DFT results

We ran r2SCAN+rVV10 on Cl3 K7 O2 (I4/mmm) and found that its bulk modulus is 22 GPa.

When F7 Rb1 Sc2 (Cmmm) is calculated with r2SCAN, the bulk modulus is 84 GPa.

We ran r2SCAN on Br1 Ca2 H3 (P-3m1) and found that its bulk modulus is 45 GPa.

When As1 Rh1 Ti1 (Pnma) is calculated with r2SCAN, the bulk modulus is 194 GPa.